Computed values

Calculations on Y₅W₂O₁₂ (C2/m, No. 12) with r²SCAN+U (on a learned potential's structures, which DFT didn't relax again where its forces were small, with any size correction from that potential's own relaxations) (remark: here with no correction for the supercell's size) yield a migration energy for vacancy-mediated O diffusion along the most favorable pathway of 1.14 eV.
With r²SCAN+rVV10 (on a learned potential's structures, which DFT didn't relax again where its forces were small, with any size correction from that potential's own relaxations), we obtain for Ga₂MoO₆ (P4₂/mnm, No. 136) (ion: O, by: vacancy, directions: 1) a migration energy for vacancy-mediated O diffusion along the most favorable pathway of 0.93 eV.
With r²SCAN (on a learned potential's structures, which DFT didn't relax again where its forces were small, with any size correction from that potential's own relaxations), we obtain for Li₅NbO₅ (C2/m, No. 12) (remark: here with no correction for the supercell's size) a migration energy for vacancy-mediated O diffusion along the most favorable pathway of 0.90 eV.
With r²SCAN (on a learned potential's structures, which DFT didn't relax again where its forces were small, with any size correction from that potential's own relaxations), we obtain for cubic perovskite SrFeO₃ (Pm-3m, No. 221) (ion: O, by: vacancy, directions: 1) a migration energy for vacancy-mediated O diffusion along the most favorable pathway of 0.81 eV.
Calculations on lead-tin yellow type I (Pb₂SnO₄) (P4₂/mbc, No. 135) with r²SCAN (on a learned potential's structures, which DFT didn't relax again where its forces were small, with any size correction from that potential's own relaxations) yield a migration energy for vacancy-mediated O diffusion along the most favorable pathway of 0.61 eV.
With r²SCAN (on a learned potential's structures, which DFT didn't relax again where its forces were small, with any size correction from that potential's own relaxations), we obtain for Ca4CoO6 (R-3c) a migration energy for vacancy-mediated O diffusion along the most favorable pathway of 0.67 eV.
Calculations on B-type Gd₂O₃ with r²SCAN (on a learned potential's structures, which DFT didn't relax again where its forces were small, with any size correction from that potential's own relaxations) (remark: here with no correction for the supercell's size) yield a migration energy for vacancy-mediated O diffusion along the most favorable pathway of 0.37 eV.
With r²SCAN+U (on a learned potential's structures, which DFT didn't relax again where its forces were small, with any size correction from that potential's own relaxations), we obtain for Mg₂Mn₃O₈ (P6₃mc, No. 186) (ion: O, by: vacancy, directions: 1) (remark: here with no correction for the supercell's size) a migration energy for vacancy-mediated O diffusion along the most favorable pathway of 1.67 eV.